Computed values

- α-cristobalite SiO2(101) with a single-silanol density of 4.9 nm⁻², band of the rock of CH3 bonded to Si (mixed with the antisymmetric Si-C stretch of CH3 bonded to Si; the 3rd highest in wavenumber of 3 such; 2 modes per cell) at the reacting site before the step O-SiMe3* + ZrCl4 → O-ZrCl3* + SiMe3Cl (earlier: SiMe3(NMe2) binds at O-H and loses NMe2 as HNMe2), cell covering 1.6 square nanometres: rev-vdW-DF2 (remark: not checked against measurements; less sure, as it couples to atoms that were held) absolute IR intensity A per cell (E-field perpendicular to the surface) 0.4 km/mol
- otherwise H-covered Si(110), band of the antisymmetric Ga-Cl stretch of Cl bonded to Ga (one mode per cell) at the reacting site after the step GaCl3(g) → GaCl2* + Cl* (at two bonded surface atoms (bare Si and bare Si)), 1.3 nm² cell: rev-vdW-DF2 (remark: not checked against measurements; the product may have lower forms) absolute IR intensity A per cell (E-field perpendicular to the surface) 0.8 km/mol
- bare Ir(111) surface, band of the antisymmetric C-H stretch of CH3 bonded to N (the highest in wavenumber of 3 such; 2 modes per cell) at the reacting site after the step Ti(NMe2)4 → Ti(NMe2)3* + NMe2*, cell covering 1.0 square nanometres: r2SCAN+rVV10 (remark: not checked against measurements; the product may have lower forms) absolute IR intensity A per cell (E-field perpendicular to the surface) 0.4 km/mol
- bare Al(111) surface, band of the symmetric C-H stretch of CH3 bonded to N (2 modes per cell) at the reacting site before the step SiMe3* → SiMe2* + Me* (earlier: SiMe3(NMe2) dissociates at its bond to NMe2), cell covering 1.1 square nanometres: r2SCAN+rVV10 (remark: not checked against measurements) absolute IR intensity A per cell (E-field perpendicular to the surface) 9.4 km/mol
- (0001)-oriented β-Si3N4 with 6.0 NH2 and 6.0 NH surface species per nm², band of the symmetric N-H stretch of weakly hydrogen-bonded NH2 bonded to Si (5 modes per cell) at the reacting site before the step N-MoF5* + NH3 → N-MoF4(NH2)* + HF (earlier: MoF6 binds at N-H and loses F as HF; one surface proton had also moved), cell covering 1.5 square nanometres: rev-vdW-DF2 (remark: not checked against measurements) absolute IR intensity A per cell (E-field perpendicular to the surface) 30 km/mol
- bare Ru(0001), band of the skeletal bend at CH bonded to two C and Ru (mixed with the skeletal bend at Ru bonded to two C and 9 Ru; bend of CH bonded to two C and Ru; the higher in wavenumber of 2 such; one mode per cell) at the reacting site before the step C5H5* → C5H4* + H* (earlier: Cp is adsorbed alone), 1.0 nm² cell: rev-vdW-DF2 (remark: not checked against measurements) absolute IR intensity A per cell (E-field perpendicular to the surface) 0.0 km/mol
- otherwise H-passivated (110) surface of Ge, band of the bend of GeH bonded to three Ge (2 modes per cell) beside the reacting site before the step PH3(g) → PH2* + H* (at two bonded surface atoms (bare Ge and bare Ge)), cell covering 1.4 square nanometres: rev-vdW-DF2 (remark: not checked against measurements) absolute IR intensity A per cell (E-field perpendicular to the surface) 1.6 km/mol
- H-capped, bilayer-stepped (0001) surface of the 4H polytype of SiC, band of the Si-H stretch of SiH bonded to three C (one mode per cell) at the reacting site before the step H* + H* → H2(g) (at an atom of a step's edge and the lower terrace's nearest (C-H and Si-H); with very narrow terraces), cell covering 2.6 square nanometres: r2SCAN+rVV10 (remark: not checked against measurements) absolute IR intensity A per cell (E-field perpendicular to the surface) 12 km/mol